Computed values

BaTa2O6 (space group P4/mmm), neutral O vacancy (2-fold site), 36-atom cell by GGA-PBEsol (remark: doubtful: the moment doesn't fit the electron count, so bands are partly filled on this k-mesh) → total spin magnetic moment of the cell 1.403 μ_B, maximum local spin moment 0.105 μ_B
CsKNaUCl6 (space group F-43m) by r²SCAN → atomic volume 32.1 Å³/atom
Y2Sc4InN7 (space group C2/m), neutral Y-site vacancy (VY), 42-atom simulation cell by HSE → computed maximum gap around the Fermi energy 1.974 eV, computed E_gap (HOMO-LUMO) 0.000 eV
Sn6PbGeSi4 (space group C222) by r2SCAN+rVV10 → enthalpy of mixing ΔH_mix from the I-4m2 end members Sn3GeSi2 and Sn3PbSi2 4.743 meV/atom
CaSb (space group P-62m), Bi substituting for Sb (BiSb) (site 2 of 2), site fraction 1/18 by optB86b-vdW → computed E_gap (HOMO-LUMO) 0.000 eV
InGa3P3As (space group Pm) by HSE12 → computed electronic band gap 2.00 eV
Hf5Ga2Sb (space group Fmmm), neutral interstitial Hf (Hf_i), 32-atom simulation cell by GGA-PBEsol → average DOS within approximately ±0.4 eV of the Fermi level 0.819 states/eV per atom
Cd3Hg2STe4 (space group P1), (010) surface, 9.0 Å film by HSE → VBM depth below vacuum 5.72 eV
Ta2AgCuAl2 (space group Pm), W substituting for Ta (WTa) (next to 2 Ag, 7 Al, 3 Cu and 4 Ta), site fraction 1/12 by GGA-PBEsol (remark: doubtful: the average over energy may be far from the value at the Fermi level itself, and can even change the other way) → average DOS within approximately ±0.4 eV of the Fermi level 0.586 states/eV per atom
Hf2PtSe3Te3 (space group Cm), sheet, layer count 1 by rVV10 → enthalpy of formation -0.65 eV per atom
Mg2Sc6C (space group Fm-3m), neutral N at an interstitial site (N_i), 36-atom host supercell, chemical potentials taken from the elemental phases by HSE (remark: doubtful: it includes the strain energy of another functional's geometry) → energy of formation -4.22 eV
Y2ScZn (space group P4mm), (110) surface, 4.8 Å film by r²SCAN → work function φ 3.07 eV
MgPtPd4 (0 1 0) surface (space group Cmmm), t_film = 5.8 Å by HISS (remark: doubtful: it includes the strain energy of another functional's geometry) → surface energy γ 1.48 J/m^2
W4Te3Se9 (space group P1) by r²SCAN (remark: doubtful: it includes the strain energy of another functional's geometry) → enthalpy of formation -0.18 eV per atom
K4AgAu3Zr2S8 (space group C2) by PET-OMat-S (machine-learned potential) → enthalpy of formation -0.98 eV per atom
Ga2Al3AsSb4 (space group P1), P substituting for Sb (PSb) (site 2 of 4), site fraction 1/12 by PBE0 → computed maximum gap around the Fermi energy 1.808 eV, computed E_gap (HOMO-LUMO) 1.808 eV
TaMo (1 0 0) surface (space group P4/nmm), t_film = 4.8 Å by HSE → work function φ 3.71 eV
BaIrRhB2 (space group I-4m2), (100) surface, 5.8 Å film by r²SCAN → surface energy γ 1.63 J/m^2
Zr3Fe2Rh (space group P4/mmm), (110) surface, 9.0 Å film by r2SCAN+rVV10 → work function φ 4.08 eV
CoNi3Cu2 (space group P4mm), (110) surface, 7.0 Å film by HSE (remark: doubtful) → spin polarisation of the electronic states near the Fermi level -12.54 %
Y4SnC2Bi (11-20) surface (space group P-6m2), t_film = 7.2 Å by HSE → work function φ 2.44 eV
PH4I (space group P4/nmm), sheet, 3 layers by r2SCAN+D4 → electron affinity χ 3.32 eV
LiH3O2 (space group C2/m) by SG4 → hole effective mass m_h* harmonically averaged over directions 3.325 m_e
IrNi7 (space group Fm-3m) by r²SCAN → average DOS within approximately ±0.4 eV of the Fermi level 1.189 states/eV per atom, spin polarisation of the electronic states near the Fermi level -58.07 %, maximum local spin moment 0.888 μ_B
Mg4GaSn (1 0 1) surface (space group P4/mmm), t_film = 3.8 Å by r²SCAN → work function φ 3.72 eV
GaAl3P3As (space group Amm2), neutral Ga-on-Al antisite (GaAl) (next to 1 As and 3 P), 32-atom host supercell, chemical potentials taken from the elemental phases by PBEsol+D3(BJ) (remark: doubtful: it includes the strain energy of another functional's geometry) → energy of formation 0.31 eV
HfTi3Ge2Si6 (space group C2) by HSE → average DOS within approximately ±0.4 eV of the Fermi level 0.275 states/eV per atom
Ta2V2C3 (space group P-1) by GGA-PBEsol → average DOS within approximately ±0.4 eV of the Fermi level 0.486 states/eV per atom
Sc4As2SeS (space group P2/m) by HSE → average DOS within approximately ±0.4 eV of the Fermi level 0.323 states/eV per atom
Ba3MnSn2O9 (space group P-3m1), neutral Mn-on-Sn antisite (MnSn), 30-atom host supercell, chemical potentials taken from the elemental phases by HSE (remark: doubtful: it includes the strain energy of another functional's geometry) → energy of formation 1.01 eV
BaCa2LaNi (space group P4/mmm) by r2SCAN+SOC → average DOS within approximately ±0.4 eV of the Fermi level 0.893 states/eV per atom
CdZnIn4O8 (space group R3m), neutral H interstitial, 28-atom cell by TM → computed maximum gap around the Fermi energy 0.390 eV, computed E_gap (HOMO-LUMO) 0.000 eV